Simulation summary

crystal, space group, experiment, method, remark, result
RuCuAl2, P4/mmm, -, PBEsol, -, Θ_D (elastic) 510.0 K
rock-salt strontium selenide, -, zone-centre TO phonon 141 cm⁻¹, LDA, without LO-TO splitting, top zone-centre optical mode 144 cm^-1
SSeZn2, P3m1, -, PBEsol, -, theoretical band gap E_g 1.47 eV
CuSn2, P-3m1, -, PBEsol, -, theoretical density 7.802 g/cm^3; mean NN distance 2.664 angstrom; lattice parameter along the a axis 3.565 angstrom; cell parameter along the c axis 5.821 angstrom; average Sn-site bond length (12 nearest neighbors) 3.246 angstrom